Relaxed structures from a DFT study of these cases:
- a Si dangling bond (backed by two Si and one Ge) with added SH near the interface of SiO2 on Si0.5Ge0.5(001) strained to Si
- a Si dangling bond (backed by two Si and one Ge) near the interface of SiO2 on Si0.5Ge0.5(001) strained to Si

They can include metastable forms and reference structures, such as a clean host or a free molecule. Learned potentials proposed many of the starting structures, and made any amorphous part.

A periodic cell (Ge44H6O69SSi89), relaxed in r2SCAN:
209
Lattice="10.8886 0 0 0 10.8886 0 0.5626 0.159 30.5215" pbc="T T T"
O 2.885 8.141 0.13
O 8.4 2.649 0.236
Si 4.417 4.159 0.62
Si 1.707 7.068 0.579
Si 3.96 9.305 0.618
Si 7.282 1.54 0.738
Si 1.366 1.275 0.756
Si 9.476 3.747 0.841
Si 7.586 7.441 0.912
Si 9.24 9.174 0.872
Si 2.813 5.39 1.873
Ge 5.748 2.818 2.043
Si 8.351 5.471 1.994
Ge 0.213 8.227 2.013
Ge 5.627 8.242 2.012
Si 2.85 10.873 2.015
Ge 0.095 2.607 2.223
Si 8.268 10.863 2.162
Ge 4.205 6.759 3.336
Ge 4.245 1.405 3.366
Si 1.538 4.083 3.405
Ge 9.732 6.795 3.44
Si 7.045 4.163 3.486
Si 1.54 9.564 3.467
Si 6.879 9.584 3.531
Ge 9.606 1.279 3.618
Si 2.9 2.772 4.798
Ge 5.572 5.432 4.845
Si 2.9 8.179 4.783
Si 8.318 8.201 4.808
Ge 5.54 0.042 4.911
Si 8.323 2.783 4.904
Ge 0.185 5.401 4.872
Ge 0.157 10.808 4.948
Ge 1.561 1.389 6.238
Ge 1.579 6.823 6.24
Ge 6.986 6.83 6.236
Si 4.174 9.522 6.25
Ge 6.971 1.412 6.293
Si 4.206 4.086 6.253
Si 9.679 4.081 6.289
Si 9.625 9.485 6.293
Si 8.31 5.42 7.643
Si 2.846 10.86 7.649
Ge 0.175 2.748 7.685
Ge 5.587 2.786 7.691
Si 2.883 5.427 7.66
Ge 0.158 8.172 7.667
Ge 5.596 8.221 7.655
Si 8.304 10.871 7.666
Ge 4.184 1.363 9.04
Ge 9.648 1.355 9.085
Si 1.561 4.087 9.074
Si 6.993 4.108 9.084
Ge 4.217 6.816 9.077
Ge 9.657 6.774 9.057
Si 1.518 9.536 9.069
Si 6.963 9.555 9.076
Si 8.309 8.177 10.419
Si 2.895 2.751 10.47
Si 8.315 2.762 10.489
Ge 5.612 5.429 10.496
Ge 11.042 5.386 10.472
Si 2.864 8.215 10.468
Ge 11.033 10.849 10.5
Ge 5.56 10.897 10.466
Si 9.604 9.488 11.839
Ge 1.569 1.365 11.877
Ge 6.921 1.41 11.889
Si 4.23 4.079 11.888
Si 9.672 4.072 11.903
Ge 1.549 6.785 11.861
Ge 7.015 6.824 11.892
Si 4.178 9.577 11.875
Ge 10.965 8.118 13.225
Ge 5.592 8.252 13.221
Si 8.221 10.81 13.189
Ge 11.075 2.732 13.286
Si 2.915 5.419 13.273
Si 8.349 5.421 13.305
Si 2.873 10.893 13.34
Ge 5.571 2.8 13.391
Ge 9.604 1.252 14.517
Ge 4.274 6.854 14.642
Si 1.464 9.444 14.567
Si 1.598 4.081 14.672
Si 6.92 9.546 14.691
Ge 4.181 1.4 14.839
Si 7.028 4.153 14.76
Ge 9.649 6.783 14.779
Si 10.941 10.725 15.867
Si 8.38 2.662 15.983
Si 2.806 8.17 15.981
Ge 11.133 5.387 16.113
Ge 5.824 5.714 16.136
Si 8.275 8.243 16.096
Si 3.033 2.999 16.233
Ge 5.621 10.89 16.198
O 1.095 0.906 16.544
Si 10.087 3.606 17.266
Si 7.322 1.167 17.438
Si 4.241 4.605 17.374
Si 1.836 6.582 17.41
Si 3.978 9.603 17.374
Si 9.451 9.759 17.386
Si 0.817 1.996 17.712
O 2.31 2.649 17.723
Ge 6.952 7.187 17.787
O 3.076 5.637 17.925
O 8.419 10.931 17.93
H 3.062 10.553 18.065
H 9.66 3.988 18.624
O 6.819 2.01 18.742
O 5.023 3.975 18.656
O 1.123 7.211 18.733
O 10.006 8.962 18.711
Si 5.339 8.549 18.901
O 11.235 1.156 19.014
Si 6.331 3.403 19.406
O 7.552 4.479 19.447
O 9.606 6.41 19.475
Si 10.646 7.666 19.459
Si 8.022 6.032 19.665
O 5.934 9.843 19.744
O 4.76 7.515 20.048
Si 10.938 1.212 20.599
O 9.345 1.151 20.945
O 5.857 3.094 20.904
O 11.047 8.129 20.956
O 0.677 2.595 21.116
Si 5.65 10.393 21.247
O 0.724 10.769 21.247
O 4.659 0.774 21.325
O 7.754 6.352 21.25
O 3.262 2.953 21.512
Si 4.567 7.649 21.656
Si 4.721 2.335 21.758
O 1.581 4.959 21.846
O 7.058 10.875 21.848
Si 10.955 9.438 21.902
Si 1.775 3.341 22.029
O 3.04 7.255 22.007
Si 8.612 0.262 22.099
O 4.952 9.175 22.071
O 9.38 9.727 22.174
O 5.514 6.634 22.477
Si 7.023 6.103 22.683
Si 2.313 6.045 22.797
O 7.026 4.537 23.121
O 5.211 2.538 23.292
O 0.822 9.154 23.292
O 8.753 1.042 23.5
O 1.476 2.826 23.53
O 3.432 5.176 23.583
O 1.312 6.654 23.904
O 7.686 6.958 23.889
Si 6.224 3.515 24.103
H 1.962 3.191 24.275
Si 0.664 8.032 24.441
O 10.007 7.752 24.723
Si 8.099 1.217 24.96
O 7.217 2.577 24.966
O 5.37 4.424 25.138
Si 3.912 5.108 25.116
Si 8.581 7.227 25.208
O 7.19 10.789 25.297
O 3.964 6.607 25.708
O 2.804 4.15 25.822
O 1.349 8.55 25.79
O 9.323 1.392 26.004
O 8.752 5.838 26.039
O 5.437 8.815 26.133
O 7.96 8.393 26.162
Si 6.862 9.581 26.338
H 2.764 10.59 26.308
O 0.789 2.634 26.603
Si 4.522 7.649 26.819
Si 2.13 9.412 26.911
Si 10.189 2.192 27.104
Si 2.03 3.543 27.104
O 9.428 3.585 27.441
Si 8.966 5.138 27.486
O 3.272 8.41 27.517
O 6.881 10.285 27.8
O 3.049 2.604 27.933
O 5.191 4.138 27.895
O 5.356 6.748 27.871
O 1.571 4.793 28.012
O 1.082 9.902 28.046
O 7.55 5.155 28.246
O 10.38 1.161 28.348
O 5.337 1.452 28.257
O 10.127 5.998 28.269
Si 4.529 2.812 28.547
Si 5.989 5.414 28.531
H 8.777 8.034 28.883
Si 6.158 0.246 28.969
Si 0.579 5.512 29.06
Si 11.094 10.783 29.08
S 7.554 7.907 29.425
O 1.409 6.706 29.785
O 10.02 9.802 29.809
O 5.122 10.204 29.805
O 7.255 0.925 29.946
O 4.48 3.111 30.139
O 10.985 4.419 30.138
O 5.724 5.405 30.144
O 1.127 0.41 30.289
H 2.498 2.461 30.414

A periodic cell (Ge44H6O69SSi89), relaxed in r2SCAN:
209
Lattice="10.8886 0 0 0 10.8886 0 0.5626 0.159 30.5215" pbc="T T T"
O 2.888 8.137 0.139
O 8.397 2.648 0.23
Si 4.413 4.156 0.618
Si 1.706 7.064 0.585
Si 3.949 9.311 0.636
Si 7.279 1.538 0.728
Si 1.365 1.287 0.763
Si 9.471 3.748 0.837
Si 7.577 7.454 0.9
Si 9.251 9.172 0.882
Si 2.81 5.384 1.874
Ge 5.75 2.817 2.039
Si 8.344 5.479 1.983
Ge 0.22 8.226 2.023
Ge 5.626 8.248 2.02
Si 2.841 10.879 2.027
Ge 0.078 2.603 2.229
Si 8.263 10.861 2.161
Ge 4.203 6.755 3.336
Ge 4.245 1.408 3.369
Si 1.531 4.078 3.405
Ge 9.727 6.793 3.438
Si 7.046 4.165 3.481
Si 1.539 9.562 3.476
Si 6.878 9.586 3.537
Ge 9.593 1.276 3.625
Si 2.896 2.771 4.799
Ge 5.571 5.429 4.844
Si 2.901 8.176 4.787
Si 8.317 8.199 4.809
Ge 5.537 0.043 4.915
Si 8.316 2.785 4.906
Ge 0.18 5.399 4.871
Ge 0.151 10.807 4.951
Ge 1.557 1.387 6.238
Ge 1.575 6.82 6.24
Ge 6.983 6.828 6.236
Ge 6.966 1.413 6.297
Si 4.203 4.085 6.253
Si 9.675 4.08 6.29
Si 4.172 9.521 6.252
Si 9.621 9.483 6.297
Si 8.306 5.419 7.644
Si 2.841 10.858 7.649
Ge 0.172 2.746 7.686
Ge 5.581 2.785 7.694
Si 2.879 5.425 7.66
Ge 0.155 8.169 7.668
Ge 5.593 8.218 7.656
Si 8.299 10.87 7.668
Ge 4.179 1.361 9.041
Ge 9.644 1.353 9.086
Si 1.557 4.085 9.074
Si 6.989 4.107 9.085
Ge 4.213 6.814 9.077
Ge 9.653 6.771 9.058
Si 1.514 9.533 9.07
Si 6.96 9.553 9.077
Si 8.306 8.175 10.42
Si 2.89 2.748 10.471
Si 8.311 2.76 10.489
Ge 5.607 5.426 10.497
Ge 11.038 5.383 10.472
Si 2.86 8.212 10.469
Ge 11.029 10.847 10.501
Ge 5.555 10.894 10.466
Si 9.6 9.485 11.84
Ge 1.564 1.362 11.877
Ge 6.917 1.408 11.889
Si 4.226 4.075 11.888
Si 9.668 4.069 11.903
Ge 1.545 6.782 11.86
Ge 7.011 6.821 11.892
Si 4.174 9.575 11.875
Ge 10.962 8.114 13.225
Ge 5.587 8.249 13.22
Si 8.216 10.808 13.189
Ge 11.07 2.729 13.286
Si 2.911 5.415 13.272
Si 8.345 5.418 13.305
Si 2.868 10.89 13.34
Ge 5.566 2.796 13.391
Ge 9.599 1.248 14.517
Ge 4.27 6.851 14.64
Si 1.46 9.44 14.567
Si 1.593 4.078 14.672
Si 6.915 9.543 14.69
Ge 4.177 1.396 14.84
Si 7.024 4.149 14.76
Ge 9.646 6.779 14.778
Si 10.936 10.721 15.866
Si 8.376 2.658 15.984
Si 2.802 8.166 15.981
Ge 11.128 5.383 16.113
Ge 5.818 5.711 16.133
Si 8.271 8.24 16.093
Si 3.027 2.995 16.232
Ge 5.616 10.885 16.198
O 1.091 0.901 16.544
Si 10.083 3.602 17.266
Si 7.317 1.163 17.436
Si 4.236 4.601 17.371
Si 1.832 6.578 17.409
Si 3.974 9.597 17.376
Si 9.447 9.755 17.384
Si 0.812 1.991 17.711
O 2.305 2.645 17.722
Ge 6.948 7.183 17.782
O 3.072 5.634 17.924
O 8.415 10.926 17.929
H 3.057 10.547 18.067
H 9.658 3.983 18.625
O 6.813 2.004 18.742
O 5.018 3.97 18.652
O 1.119 7.208 18.731
O 10.001 8.957 18.709
Si 5.337 8.543 18.902
O 11.227 1.15 19.012
Si 6.326 3.399 19.402
O 7.549 4.474 19.439
O 9.602 6.404 19.468
Si 10.642 7.661 19.456
Si 8.018 6.028 19.656
O 5.932 9.839 19.742
O 4.765 7.509 20.05
Si 10.932 1.207 20.597
O 9.34 1.148 20.948
O 5.853 3.094 20.901
O 11.041 8.123 20.953
O 0.673 2.591 21.111
O 7.745 6.35 21.239
Si 5.646 10.391 21.244
O 0.717 10.763 21.244
O 4.655 0.773 21.319
O 3.257 2.95 21.509
Si 4.568 7.647 21.658
Si 4.716 2.333 21.754
O 1.577 4.954 21.845
O 7.052 10.874 21.848
Si 10.948 9.432 21.899
Si 1.77 3.335 22.026
O 3.041 7.248 22.005
Si 8.607 0.257 22.1
O 4.944 9.176 22.068
O 9.373 9.72 22.17
O 5.518 6.642 22.487
Si 7.027 6.103 22.677
Si 2.311 6.04 22.795
O 7.022 4.536 23.11
O 5.207 2.537 23.287
O 0.815 9.149 23.288
O 8.749 1.03 23.504
O 1.47 2.817 23.526
O 3.428 5.169 23.584
O 1.311 6.65 23.902
O 7.712 6.948 23.875
Si 6.222 3.515 24.094
H 1.957 3.178 24.273
Si 0.671 8.03 24.443
O 10.02 7.747 24.75
Si 8.089 1.218 24.96
O 7.218 2.583 24.957
O 5.369 4.422 25.133
Si 3.905 5.093 25.116
Si 8.584 7.229 25.209
O 7.161 10.805 25.299
O 3.952 6.585 25.725
O 2.804 4.127 25.822
O 1.381 8.556 25.776
O 9.308 1.391 26.009
O 8.733 5.846 26.054
O 7.945 8.408 26.125
O 5.422 8.803 26.117
Si 6.843 9.581 26.323
H 2.792 10.588 26.329
O 0.771 2.64 26.599
Si 4.517 7.64 26.816
Si 2.141 9.411 26.915
Si 10.173 2.195 27.107
Si 2.014 3.54 27.104
O 9.411 3.587 27.444
Si 8.955 5.145 27.498
O 3.275 8.4 27.529
O 6.841 10.265 27.796
O 3.018 2.596 27.949
O 5.161 4.122 27.877
O 5.377 6.751 27.87
O 1.567 4.8 28.003
O 1.078 9.9 28.034
O 10.374 1.162 28.347
O 5.309 1.437 28.253
O 7.534 5.143 28.257
O 10.12 5.989 28.283
Si 4.505 2.798 28.546
Si 5.969 5.383 28.515
Si 6.144 0.242 28.967
Si 0.577 5.51 29.062
Si 11.104 10.79 29.074
S 7.759 7.958 29.36
H 6.431 7.852 29.462
O 1.411 6.7 29.789
O 10.047 9.821 29.833
O 5.127 10.191 29.818
O 7.244 0.934 29.931
O 4.488 3.104 30.135
O 10.995 4.409 30.141
O 5.701 5.405 30.127
O 1.174 0.438 30.247
H 2.512 2.505 30.471

A periodic cell (Ge44H6O69SSi89), relaxed in HSE06:
209
Lattice="10.8886 0 0 0 10.8886 0 0.5626 0.159 30.5215" pbc="T T T"
O 2.888 8.136 0.146
O 8.39 2.652 0.255
Si 4.42 4.165 0.621
Si 1.712 7.063 0.588
Si 3.958 9.3 0.633
Si 7.28 1.537 0.748
Si 1.364 1.255 0.755
Si 9.466 3.747 0.853
Si 7.589 7.439 0.934
Si 9.241 9.173 0.879
Si 2.822 5.394 1.881
Ge 5.737 2.811 2.046
Si 8.344 5.468 2.01
Ge 0.212 8.22 2.019
Ge 5.627 8.241 2.025
Si 2.838 10.857 2.026
Ge 0.101 2.604 2.218
Si 8.268 10.861 2.168
Ge 4.204 6.76 3.346
Ge 4.234 1.399 3.368
Si 1.542 4.082 3.403
Ge 9.729 6.792 3.446
Si 7.037 4.157 3.49
Si 1.535 9.553 3.478
Si 6.88 9.585 3.536
Ge 9.608 1.279 3.619
Si 2.896 2.77 4.798
Si 2.898 8.175 4.79
Si 8.316 8.201 4.808
Ge 5.535 0.041 4.911
Si 8.32 2.782 4.901
Ge 0.186 5.396 4.87
Ge 5.568 5.429 4.85
Ge 0.153 10.804 4.951
Ge 1.558 1.386 6.237
Ge 1.577 6.817 6.242
Ge 6.984 6.828 6.236
Ge 6.968 1.41 6.291
Si 4.2 4.083 6.254
Si 9.675 4.08 6.285
Si 4.17 9.521 6.25
Si 9.618 9.483 6.294
Si 8.308 5.417 7.639
Si 2.843 10.857 7.646
Ge 0.17 2.745 7.681
Ge 5.584 2.785 7.687
Si 2.879 5.422 7.66
Ge 0.153 8.169 7.662
Ge 5.591 8.219 7.652
Si 8.298 10.868 7.664
Ge 4.181 1.362 9.034
Ge 9.641 1.354 9.082
Si 1.556 4.084 9.07
Si 6.99 4.107 9.077
Ge 4.211 6.815 9.074
Ge 9.652 6.772 9.053
Si 1.514 9.533 9.062
Si 6.959 9.553 9.072
Si 8.304 8.176 10.411
Si 2.89 2.75 10.462
Si 8.308 2.761 10.482
Ge 5.609 5.426 10.487
Ge 11.039 5.385 10.466
Si 2.857 8.215 10.461
Ge 11.028 10.846 10.491
Ge 5.556 10.896 10.46
Si 9.598 9.486 11.828
Ge 1.564 1.361 11.866
Ge 6.915 1.41 11.885
Si 4.224 4.077 11.876
Si 9.664 4.071 11.892
Ge 1.543 6.785 11.856
Ge 7.01 6.823 11.883
Si 4.168 9.578 11.864
Ge 10.958 8.121 13.218
Ge 5.581 8.251 13.206
Si 8.217 10.805 13.178
Ge 11.067 2.731 13.268
Si 2.913 5.416 13.26
Si 8.343 5.419 13.292
Si 2.867 10.89 13.331
Ge 5.559 2.799 13.382
Ge 9.602 1.25 14.501
Ge 4.266 6.854 14.63
Si 1.461 9.447 14.561
Si 1.592 4.079 14.651
Si 7.019 4.154 14.744
Si 6.909 9.543 14.674
Ge 4.17 1.397 14.83
Ge 9.637 6.784 14.765
Si 10.933 10.723 15.856
Si 8.371 2.66 15.958
Si 2.8 8.169 15.971
Ge 11.128 5.386 16.083
Ge 5.818 5.717 16.122
Si 8.254 8.237 16.08
Si 3.016 2.998 16.216
Ge 5.614 10.885 16.183
O 1.078 0.889 16.562
Si 10.076 3.609 17.232
Si 7.317 1.169 17.414
Si 4.229 4.602 17.351
Si 1.828 6.577 17.39
Si 3.976 9.598 17.365
Si 9.433 9.754 17.357
Si 0.8 2.003 17.703
O 2.29 2.655 17.7
Ge 6.941 7.183 17.782
O 3.067 5.635 17.9
O 8.412 10.932 17.899
H 3.061 10.55 18.05
O 5.019 3.971 18.626
H 9.639 4.007 18.582
O 6.814 2.017 18.712
O 1.104 7.2 18.704
O 9.992 8.947 18.671
Si 5.33 8.549 18.9
O 11.215 1.202 19.023
Si 6.32 3.402 19.383
O 7.541 4.476 19.433
Si 10.634 7.665 19.433
O 9.595 6.412 19.469
Si 8.015 6.025 19.66
O 5.92 9.844 19.738
O 4.758 7.522 20.051
Si 10.925 1.237 20.605
O 5.836 3.091 20.875
O 11.045 8.15 20.917
O 9.336 1.173 20.96
O 0.665 2.61 21.139
O 7.751 6.333 21.244
Si 5.641 10.397 21.238
O 0.71 10.785 21.23
O 4.649 0.776 21.312
O 3.25 2.953 21.517
Si 4.71 2.335 21.742
Si 4.572 7.658 21.658
O 7.05 10.881 21.832
O 1.582 4.965 21.867
Si 10.943 9.449 21.87
Si 1.77 3.347 22.044
O 3.05 7.254 22.009
Si 8.602 0.261 22.092
O 4.945 9.185 22.067
O 9.368 9.727 22.134
O 5.531 6.661 22.481
Si 7.03 6.105 22.681
Si 2.315 6.058 22.806
O 7.007 4.544 23.125
O 5.212 2.534 23.268
O 0.802 9.163 23.261
O 8.744 1.005 23.509
O 1.48 2.83 23.542
O 3.43 5.192 23.596
O 1.314 6.681 23.902
O 7.72 6.948 23.878
Si 6.213 3.506 24.092
H 1.952 3.207 24.288
Si 0.666 8.061 24.428
O 10.018 7.777 24.744
O 7.212 2.566 24.943
Si 8.093 1.21 24.963
O 5.349 4.388 25.138
Si 3.907 5.101 25.125
Si 8.594 7.233 25.207
O 7.183 10.793 25.326
O 3.985 6.591 25.727
O 2.782 4.162 25.826
O 1.371 8.609 25.753
O 9.32 1.405 25.996
O 8.775 5.847 26.037
O 7.95 8.39 26.154
O 5.433 8.811 26.153
Si 6.856 9.576 26.353
H 2.792 10.615 26.358
O 0.793 2.626 26.621
Si 4.521 7.642 26.835
Si 2.136 9.426 26.913
Si 10.186 2.189 27.103
Si 2.032 3.538 27.111
O 9.432 3.586 27.436
Si 8.98 5.142 27.479
O 3.258 8.399 27.51
O 6.869 10.272 27.818
O 3.072 2.608 27.917
O 5.222 4.137 27.905
O 5.35 6.75 27.895
O 1.574 4.771 28.038
O 1.071 9.893 28.041
O 7.564 5.174 28.234
O 10.367 1.146 28.337
O 5.346 1.456 28.284
O 10.144 5.993 28.264
Si 6.006 5.42 28.541
Si 4.541 2.821 28.551
H 8.78 8.012 28.912
Si 6.158 0.242 28.987
Si 0.583 5.505 29.071
Si 11.085 10.774 29.075
S 7.558 7.886 29.45
O 1.419 6.69 29.797
O 10.021 9.794 29.816
O 5.123 10.209 29.83
O 7.257 0.915 29.961
O 4.458 3.138 30.135
O 10.965 4.432 30.153
O 5.749 5.397 30.153
O 1.117 0.411 30.279
H 2.536 2.421 30.42
